Computed values

An O atom (bonded to 2 In and 1 Zn; 2.01 Å from the defect) at an O vacancy (charge +2; the missing O was bonded to 3 In; nearest metals In at 1.9 Å, In at 2.1 Å, In at 2.6 Å, Zn at 2.9 Å and Zn at 3.3 Å) in amorphous In-Zn oxide (In:Zn = 1:1) was studied in r²SCAN (remark: such values missed their lab check; a learned potential made the glass), where its C_Q (e²qQ/h) of ¹⁷O equals 6.28 MHz and its ηQ equals 0.46.

the aqueous cleavage of the Si-O bond of SiF-O at a corner of the cage Si4O6, whose other corners bear H (a cluster model of SiO2) by H3PO4 (3 further explicit waters, etchant at 1 mol/L, associative path) was studied in ωB97M-V/C-PCM//B3LYP-D4 (remark: this method missed its lab check; in ωB97M-V/SMD it lies below a neighboring minimum, so is no barrier from that side), where its relative Gibbs energy of the third transition state (hydrogen transfer, 25 °C, separated reactants = 0) equals 24.0 kJ/mol.